r2SCAN+U predicts that Co8 K7 O16 (P4mm, No. 99) has a density of 3.64 g/cm³, an energy above competing phases of 58 meV/atom and a states at Fermi level of 0.15 per eV per atom. HSEsol gives Ba1 Cl1 Sb1 (P21/m, No. 11) (spin-restricted) a density of 5.31 g/cm³. r2SCAN+rVV10 gives GdGaCl (P-3m1) a density of 5.96 g/cm³, an energy above competing phases of 1 meV/atom, a cohesive energy of 4.49 eV/atom and a states at Fermi level of 0.08 per eV per atom. r2SCAN+rVV10 gives Cs1 Na1 Se2 Sn1 (Pnma, No. 62) a density of 4.29 g/cm³ and a cohesive energy of 3.21 eV/atom. r²SCAN gives Mn1 Pd1 Si1 Sr2 (Cmcm, No. 63) a density of 4.84 g/cm³, a cohesive energy of 3.63 eV/atom and a states at Fermi level of 0.24 per eV per atom. r²SCAN gives Pd2 Y1 (Imma, No. 74) a density of 8.45 g/cm³, an energy above competing phases of 116 meV/atom, a cohesive energy of 4.90 eV/atom and a states at Fermi level of 0.49 per eV per atom. r2SCAN+D4 predicts that Al1 Br1 S4 Sb2 (C2/m, No. 12) has a density of 4.27 g/cm³ and an energy above competing phases of 28 meV/atom. PBE gives Cs2 Hg1 Pb1 (Cmcm, No. 63) a density of 5.55 g/cm³, an energy above competing phases of 17 meV/atom and a cohesive energy of 1.37 eV/atom. vdW-DF-cx gives Mg(OH)2·H2O (Cm, No. 8) a density of 1.99 g/cm³ and an energy above competing phases of 51 meV/atom. r²SCAN gives Be1 Li3 O3 Rb1 (Cmcm, No. 63) a density of 3.25 g/cm³, an energy above competing phases of 10 meV/atom and a cohesive energy of 4.33 eV/atom. r²SCAN gives H3 Li1 Rh1 (P63/mmc, No. 194) a density of 4.41 g/cm³, an energy above competing phases of 94 meV/atom, a cohesive energy of 3.08 eV/atom and a states at Fermi level of 0.20 per eV per atom. r²SCAN gives Ge3 La1 Ru4 W1 (P4/mmm, No. 123) a density of 10.40 g/cm³, a cohesive energy of 5.86 eV/atom and a states at Fermi level of 0.355 per eV per atom. r²SCAN predicts that Au1 Cs2 Cu1 O2 (Fmmm, No. 69) has a density of 6.01 g/cm³, an energy above competing phases of -3 meV/atom and a cohesive energy of 3.41 eV/atom. r²SCAN gives Al1 As1 a density of 3.70 g/cm³, an energy above competing phases of -626 meV/atom and a cohesive energy of 3.86 eV/atom. Experiment gives it a density of 3.76 g/cm³ (zincblende) and a cohesive energy of 3.78 eV per atom (bulk 3D crystal). r2SCAN+rVV10 predicts that CaBi2HgO4 (P4/mmm) has a density of 8.29 g/cm³, an energy above competing phases of 54 meV/atom and a cohesive energy of 4.06 eV/atom. r2SCAN+U gives Ca2NiWO6 (R3) a density of 6.01 g/cm³. r²SCAN predicts that C1 Ge1 Ta3 (Pnma, No. 62) has a density of 14.25 g/cm³, an energy above competing phases of 76 meV/atom, a cohesive energy of 7.57 eV/atom and a states at Fermi level of 0.35 per eV per atom. PBE predicts that B1 Ce1 Co4 (P6/mmm, No. 191) has a density of 8.62 g/cm³, an energy above competing phases of 19 meV/atom, a cohesive energy of 5.43 eV/atom and a states at Fermi level of 1.33 per eV per atom. PBEsol gives Cu2Mg3S4 (R-3m) a density of 3.75 g/cm³. r²SCAN predicts that H4 Lu1 Y2 (R-3m, No. 166) has a density of 5.86 g/cm³, an energy above competing phases of 56 meV/atom, a cohesive energy of 3.76 eV/atom and a states at Fermi level of 0.25 per eV per atom. r²SCAN gives Ir1 Mn1 Rh1 (P4/mmm, No. 123) a density of 14.17 g/cm³, a cohesive energy of 5.56 eV/atom and a states at Fermi level of 0.906 per eV per atom. r²SCAN predicts that CeIr4PtSi2 (Immm) has a density of 15.07 g/cm³, an energy above competing phases of 19 meV/atom, a cohesive energy of 6.74 eV/atom and a states at Fermi level of 0.53 per eV per atom. r²SCAN gives F3 Na1 (C2/m, No. 12) a density of 2.47 g/cm³, an energy above competing phases of 27 meV/atom and a cohesive energy of 2.40 eV/atom. PBE predicts that wolframite-type MgMoO4 (P2/c, No. 13) has a density of 4.54 g/cm³, an energy above competing phases of 47 meV/atom and a cohesive energy of 5.66 eV/atom. optB86b-vdW predicts that Cl4 Cs1 Ga1 (Cc, No. 9) has a density of 3.08 g/cm³ and an energy above competing phases of 9 meV/atom. PBE predicts that B2 Ca1 Ir2 (I4/mmm, No. 139) has a density of 9.84 g/cm³, a cohesive energy of 6.37 eV/atom and a states at Fermi level of 0.10 per eV per atom. PBE gives As3 Co4 Y1 (P4/mmm, No. 123) a density of 7.73 g/cm³, a cohesive energy of 4.61 eV/atom and a states at Fermi level of 0.85 per eV per atom. r²SCAN gives Al3 Fe8 V5 (Pm-3m, No. 221) a density of 6.93 g/cm³, an energy above competing phases of 44 meV/atom, a cohesive energy of 4.65 eV/atom and a states at Fermi level of 0.48 per eV per atom. r2SCAN+U predicts that F2 Mn1 (Fd-3m, No. 227) has a density of 1.60 g/cm³. Experimentally, F2 Mn1 (P42/mnm) has a density of 3.98 g/cm³ (given as specific gravity). r2SCAN+rVV10 predicts that Be1 Cl6 Cu1 Rb2 (Pc, No. 7) has a density of 2.96 g/cm³, an energy above competing phases of 40 meV/atom and a cohesive energy of 3.45 eV/atom. r2SCAN+rVV10 gives alpha-BeI2 (Ibam, No. 72) a density of 4.28 g/cm³, an energy above competing phases of 13 meV/atom and a cohesive energy of 2.90 eV/atom. As measured, it has a density of 4.325 g/cm³ (orthorhombic, 298 K). As measured, BeI2 (phase not stated) has a cohesive energy of 179.9 kcal/mol. PBE predicts that NaB5C (P4mm) has a density of 2.18 g/cm³, an energy above competing phases of -58 meV/atom and a cohesive energy of 5.88 eV/atom.